First-principles data

compound  space group  experiment  functional  result
Zn6PtIrSr2  Fm-3m, cubic  -  DFT (r2SCAN)  Fermi-level density of states 0.19 per eV per atom
K2RuO6H6  P-1, triclinic  -  DFT (r2SCAN)  m_h* along a 3.6 mₑ; m_h* along [01−1] 47 mₑ
VLa2N2  C2/m, monoclinic  -  hybrid DFT (HSE06)  largest unsigned sphere-projected magnetic moment among vanadium sites 0.56 Bohr magnetons
Np3BiK4O12  C2/m, monoclinic  -  DFT (r2SCAN)  effective mass of holes normal to the (100) plane 7.5 mₑ; effective mass of holes in the b direction 9.9 mₑ
NiRa2Br6  P2_1/c, monoclinic  -  r²SCAN+U+rVV10  volume 30.6 Å³ per atom
Zr5Sn2C3  R-3m  -  DFT (r2SCAN)  CIE L* 76; a* -2; colour coordinate b* 4; CIELAB chroma C* 4
BaSnP2O8  P-3, trigonal  -  DFT (r2SCAN)  K/μ 1.31; P-wave velocity V_P 4.90 km s⁻¹; shear wave velocity 3.02 km s⁻¹; Debye velocity 3.33 km s⁻¹; Debye characteristic temperature 414 K; κ_min 1.1 W/mK
Y4PTe2S  P2/m, monoclinic  -  r²SCAN+rVV10  NN Y–P separation 2.75 angstrom; NN Y–S separation 2.78 angstrom; NN Y–Te separation 3.10 angstrom
C9H10ClNO5S  P-1, triclinic  -  r²SCAN+rVV10  effective mass of holes at an angle of 9° to [110] 4.8 mₑ; effective mass of holes at an angle of 26° to [1−10] 6.3 mₑ
Bi2SeS2  Immm, orthorhombic  -  r²SCAN + spin-orbit coupling  valence-band spin splitting Δ_v 0.00 meV; spin-splitting parameter α of the valence band 0.00 eV Å; conduction-band spin splitting 0.00 meV; SOC-induced spin-splitting parameter α (conduction band) 0.00 eV Å
Ca2LaHfAs4  P2/m  -  r²SCAN+rVV10  stiffness matrix element C44 48.4 GPa; stiffness matrix element C55 45.4 GPa; stiffness matrix element C66 33.7 GPa; stiffness matrix element C15 -16.5 GPa; stiffness matrix element C25 19.1 GPa; stiffness matrix element C35 -0.8 GPa
Ag3LiF4  Pmn2_1, orthorhombic  -  DFT (r2SCAN)  average net Bader charge per Li atom 0.91 e; average net Bader charge per Ag atom 0.73 e; average net Bader charge per F atom -0.77 e
GaMgY3  Cmcm, orthorhombic  -  DFT (r2SCAN)  NN Y–Ga separation 3.13 angstrom; NN Y–Mg separation 3.16 angstrom
AlScO3  R-3, rhombohedral  AlScO3 (perovskite, Pnma): density 4.28 g/cm³  DFT (r2SCAN)  energy above hull (E_hull) 70 meV/atom; crystal binding energy relative to isolated atoms 6.74 eV per atom; D_calc 3.97 g/cm3
RhMg2H5  P4/nmm, tetragonal  -  r²SCAN shifted to the HSE06 gap  n_o(589 nm) 2.65; n_c(589 nm) 3.23
ZnRu2W  P4/mmm, tetragonal  -  DFT (r2SCAN)  bulk elastic modulus 250 GPa